| compound | case | method | remark | band position (harmonic approximation) [cm^-1] | harmonic wavenumber with deuterium substituted for hydrogen [cm^-1] |
|---|---|---|---|---|---|
| OH-terminated α-cristobalite SiO2(101) with 4.9 single Si-OH groups per nm² | band of the Si-O stretch of OH bonded to Si (mixed with the motion of the slab's own bonds; one mode per cell) at the reacting site before the step O-HfCl3* + H2Se → O-HfCl2(SeH)* + HCl (earlier: HfCl4 binds at O-H and loses Cl as HCl), supercell cross-section 1.6 nm² | r2SCAN+rVV10 | such values missed their lab check in r2SCAN+rVV10 | 967 | 944 |